Computed values

CuIr$_{3}$Hf$_{2}$Si$_{4}$ (P-4m2) / HSE06 / calculated band gap 0.00 eV
Cr3Pb3STe5 (Cm) / PET-OMat-S (machine-learned potential) / lowest optical phonon at the zone centre (negative if imaginary) 23.10 cm⁻¹
copper zinc tin sulfide (Fmm2) / PBE0-1/3 (remark: doubtful: it includes the strain energy of another functional's geometry) / energy relative to the I-4 order 2.857 meV/atom
CdCa (Fd-3m) / rVV10 (remark: doubtful: it includes the strain energy of another functional's geometry) / formation energy -0.24 eV/atom
Cd$_{2}$GeSe$_{4}$ (I-4) / r²SCAN / volume 27.2 Å³/atom
LaFe4Al8 (I4/mmm), -0.75% biaxial strain in the (001) plane / r2SCAN+rVV10 / density of states within about 0.4 eV of the Fermi level 0.511 states/eV per atom / spin polarisation near the Fermi level -41.38 % / largest spin moment on one atom 2.037 μB
HfSn$_{3}$S$_{3}$Se$_{5}$ (P3m1) / HSE06 / calculated band gap 1.24 eV
CdPb$_{3}$Se$_{2}$Te$_{2}$ (R-3m) / SevenNet-0 (machine-learned potential) (remark: without LO-TO splitting) / highest zone-center phonon 142 cm-1